Simulation summary

crystal	space group	case	functional	result
Ti2VWSi8	C222	-	DFT-r2SCAN	a 8.159 Å; lattice parameter b 8.476 Å; length of lattice vector c 4.659 Å; ρ 5.723 g cm⁻³; nearest-neighbor distance averaged over all atoms 2.491 Å; minimum distance from W to its nearest neighbors 2.569 Å
As2Se3	-	2D form	DFT (LDA)	a 3.688 Å; lattice parameter b 9.245 Å; nearest-neighbor distance averaged over all atoms 2.502 Å; vertical height h between the lowest and highest atoms 5.642 Å; minimum distance from Se to its nearest neighbors 2.421 Å; largest Se–ligand distance in the first coordination shell 2.974 Å